Calculated properties

* nickel titanium oxide (R3c): HSE06 theoretical smallest direct gap 4.09 eV
* GaS2TeY4 (P2/m): r²SCAN density of states at the Fermi energy including spin-orbit interaction 0.41 per eV per atom
* BBiRaS4 (C2/m): r²SCAN+rVV10 zz component of the B electric-field-gradient tensor in its principal axis system 2.80 ×10²¹ V/m², asymmetry parameter of the electric field gradient at B 0.07, magnitude of the B quadrupole coupling constant 2.75 MHz, maximum boron nuclear quadrupole resonance (NQR) frequency 1.38 MHz
* CuS4Tl2V (Fddd): r²SCAN+rVV10 V/N 23.9 Å^3/atom
* Br8CsPb2Pu (P2/m): r²SCAN+rVV10 shifted to the HSE06 gap lowest photon energy with direct absorption coefficient α_dir ≥ 1 μm⁻¹ 4.04 eV, theoretical absorption edge offset above E_g 0.75 eV, lowest photon energy with direct absorption coefficient α_dir ≥ 10 μm⁻¹ 5.44 eV, linear absorption coefficient (direct transitions, 589 nm) 0.00 per μm, photovoltaic efficiency limit of a 0.5 μm film from direct optical transitions 0.1 %
* Ba2AgGa (P4/mmm): r²SCAN ratio of absorption cross-section to particle volume for a small sphere suspended in water at wavelengths of 400 to 700 nm 31 μm²/μm³, ratio of absorption cross-section to particle volume for a small sphere suspended in water at wavelengths of 700 to 1350 nm 7.2 μm²/μm³
* Ca2HgPd2 (Immm): r²SCAN Pd 4d PDOS per atom integrated over occupied states 9.6, centre of gravity of the occupied Pd 4d states with respect to the Fermi energy -2.91 eV, Hg 5d PDOS per atom integrated over occupied states 9.9, centre of gravity of the occupied Hg 5d states with respect to the Fermi energy -7.77 eV
* Fe3PdRh2 (P4/mmm): r²SCAN zz component of the Rh electric-field-gradient tensor in its principal axis system 2.39 ×10²¹ V/m², asymmetry parameter of the electric field gradient at Rh 0.00, zz component of the Pd electric-field-gradient tensor in its principal axis system -1.74 ×10²¹ V/m², asymmetry parameter of the electric field gradient at Pd 0.00, magnitude of the Pd quadrupole coupling constant 27.8 MHz, maximum palladium nuclear quadrupole resonance (NQR) frequency 8.34 MHz
* CaIrZn3 (P4/nmm): r²SCAN ratio of absorption cross-section to particle volume for a small sphere suspended in water at wavelengths of 400 to 700 nm 19 μm²/μm³, ratio of absorption cross-section to particle volume for a small sphere suspended in water at wavelengths of 700 to 1350 nm 4.2 μm²/μm³
* Co8Hf3Mn (R3m): r²SCAN saturation magnetization 0.98 T, spin polarization at the Fermi level -50 %
* La7Pt3 (P63mc): r²SCAN V/N 30.7 Å^3/atom
* CrHgO6Se (C2): r²SCAN shifted to the HSE06 gap theoretical absorption edge offset above E_g 0.00 eV, lowest photon energy with direct absorption coefficient α_dir ≥ 10 μm⁻¹ 2.49 eV, linear absorption coefficient (direct transitions, 589 nm) 0.00 per μm, photovoltaic efficiency limit of a 0.5 μm film from direct optical transitions 14.2 %
* InS3Sn (P-31m), recoil-free γ-ray resonance absorption by tin-119: r²SCAN+rVV10 chemical isomer shift of tin relative to SnO2 or CaSnO3 1.61 mm/s, quadrupolar splitting for Sn 0.99 mm/s, zz component of the Sn electric-field-gradient tensor in its principal axis system -12.0 ×10²¹ V/m², asymmetry parameter of the electric field gradient at Sn 0.00
* BiK3O9Ta2 (P-3m1): r²SCAN mean Bader atomic volume of potassium 16.0 Å^3, mean Bader atomic volume of bismuth 11.9 Å^3, mean Bader atomic volume of tantalum 9.0 Å^3, mean Bader atomic volume of oxygen 13.4 Å^3
* Ca2Pd3Ga4 (Fmmm): r²SCAN shortest Pd–Ga distance 2.57 Å, shortest Ca–Ga distance 3.14 Å
* KNa2RuCl6 (R3): r²SCAN+rVV10 energy separation to the next valence band of the same spin 0.01 eV